Simulation summary

compound	case	method	remark	initial-state O 1s binding-energy shift (relative to its element's mean in the defect-free film) [eV]	initial-state O 1s binding-energy shift (relative to the same atom without the defect) [eV]
low-density non-crystalline InGaZnO4 (mass density 5.24 g/cm³)	O atom (bonded to 1 In and 2 Ga; 3.54 Å from the defect) at interstitial H (charge -1; as a hydroxyl; nearest metals Ga at 2.4 Å, Zn at 2.8 Å, In at 2.9 Å, Ga at 3.0 Å and Ga at 3.2 Å)	r2SCAN	not checked against measurements; a learned potential made the glass; it may ionize in a larger cell; metals trap two of the electrons, and in HSE06 such forms are almost never as stable as charge +1; includes a lasting rearrangement of the glass; without the cell's charged background, about 0.2 eV higher per unit of positive charge; with the core hole its sign may differ	-0.61	-0.03